With r²SCAN, we obtain for scandium iron rhodium boride (Sc2FeRh5B2) (P4/mbm, #127) a log moment slope with log volume of 0.41 and a hydrostatic bulk modulus of 213 GPa.